We ran DFT-HSE06 on cubic RuSn7Zr24O64 (space group P-43m) and found that its calculated band gap is 3.7 eV.

We ran r²SCAN+D4 on the (0 1 -1) face of triclinic (C16H17ONSe)(C16H17O2N) (space group P1) and found that its surface energy is 0.1 J/m2.

When tetragonal GaTaSb (space group P4/nmm) is calculated with DFT-r2SCAN, the density is 10.79 g/cm³, the energy above competing phases is 105 meV/atom, the cohesive energy is 4.62 eV/atom and the states at Fermi level is 0.38 per eV per atom.

When the (1 5 0) face of orthorhombic Ga2NiLa2 (space group Cmcm) (no spin) is calculated with DFT-r2SCAN, the work function is 3.1 eV.

When the (3 1 0) face of tetragonal Ga3In2Na5O10 (space group I-4) is calculated with r²SCAN+rVV10, the surface energy is 1.3 J/m2.

We ran DFT-r2SCAN on monoclinic Fe3Te4 (space group C2/m) and found that its density is 6.41 g/cm³, its energy above competing phases is 46 meV/atom, its cohesive energy is 3.36 eV/atom and its states at Fermi level is 0.43 per eV per atom.

When tetragonal VLi4Rb2SbS8 (space group P-42m) is calculated with r²SCAN+rVV10, the shear modulus is 14 GPa and the Young's modulus is 36 GPa.

We ran r²SCAN+rVV10 on BaPtAl (space group R-3m) (remark: the magnetic order is undecided) and found that its largest atomic moment is 0.03 μB, its magnetisation is 0.03 T and its size of the spin polarisation at Fermi level is 29 %.

When B at an interstitial site (B_i) in tetragonal AlPd7Ca2 (space group P4/mmm) is calculated with DFT-r2SCAN, the binding energy of one added B atom is 2.21 eV, the volume that one added B atom takes up is 7.2 Å³ and the change of the cell's net moment with one B atom added is 0.00 μB.

We ran DFT-r2SCAN on hexagonal Hf2HgYN2 (space group P6_3/mmc) and found that its volume is 16 Å³/atom.

We ran r²SCAN+rVV10 on ScZrGe2 (space group Amm2) and found that its density is 6.24 g/cm³, its energy above competing phases is 4 meV/atom, its cohesive energy is 5.49 eV/atom and its states at Fermi level is 0.35 per eV per atom.

We ran DFT-r2SCAN on trigonal Ti14Na3N18 (space group P-31m) and found that its density is 4.50 g/cm³, its cohesive energy is 6.07 eV/atom and its states at Fermi level is 0.273 per eV per atom.

We ran r²SCAN+rVV10 on the (01-18) surface of Mg3Ge2Se2 (space group R-3m) and found that its work function is 3.3 eV.

We ran HSE06+D3 on rhombohedral YTlSe2 (space group R-3m) and found that its calculated least direct gap is 2.57 eV, its calculated band gap with spin-orbit coupling is 1.54 eV, its density is 6.81 g/cm³ and its energy above competing phases is -44 meV/atom. Experiment gives YTlSe2 (monoclinic) a density of 6.34 g/cm³ (X-ray).

We ran r²SCAN+D4 on trigonal Bi7Te5 (space group P-3m1) and found that its volume is 35 Å³/atom.

We ran DFT-r2SCAN on rhombohedral WCa3O6 (space group R-3) and found that its density is 4.80 g/cm³, its energy above competing phases is -59 meV/atom and its cohesive energy is 6.19 eV/atom.

When monoclinic Pd7CuS8 (space group Pm) is calculated with DFT-r2SCAN, the formation energy is -0.4 eV/atom.

When rhombohedral Fe2MgLa4O12 (space group R-3) is calculated with r²SCAN+U, the net magnetic moment is 0.0 μB/atom.

We ran DFT-r2SCAN on trigonal Ga2AuLiO4 (space group P-3m1) and found that its volume is 10 Å³/atom.

We ran DFT-HSE06 on monoclinic TiSrSiO5 (space group P2_1/c) and found that its volume is 12 Å³/atom.

We ran DFT-r2SCAN on monoclinic ThAs2 (space group P2_1/m) and found that its formation energy is -1.2 eV/atom.

We ran DFT-r2SCAN on orthorhombic SnMg7ScCa (space group Amm2) and found that its formation energy is -0.2 eV/atom.

We ran the study of a defect (r²SCAN+rVV10, against HSE06's band edges, with one trapped carrier's self-interaction removed) on Li incorporated on the Be sublattice (Li_Be) in tetragonal Be2SiS4 (space group I-4) and found that its defect's formation energy in mid-gap, under the growth that favours it is 0.19 eV.

We ran DFT-r2SCAN on the (1 0 2) face of tetragonal ZnNi2Si (space group P4/mmm) (no spin) and found that its work function is 5.0 eV.